Calculated properties

Task: estimate the r2SCAN + SOC result for ordered Ba₀.₈Sr₀.₂Te (I4/mmm).
Answer: magnitude of the valence-band spin splitting 0.00 meV, valence-band linear Rashba/Dresselhaus spin-splitting coefficient 0.00 eV Å, CB spin splitting 0.00 meV and SOC-induced spin-splitting parameter α (conduction band) 0.00 eV Å

Q: What does DFT (r2SCAN) give for Sn₄Ni₈Gd₃ (P6₃mc)?
A: The net magnetization is 1.09 T and the DOS spin polarization at EF is 8 %.

Task: estimate the r2SCAN + SOC result for Ca₇H₁₂Br₂ (P-6).
Answer: magnitude of the valence-band spin splitting 8 meV and CB spin splitting 4 meV

Task: estimate the DFT (r2SCAN) result for Sn₂CuS₄ (Fd-3m).
Answer: heat of formation -0.42 eV/atom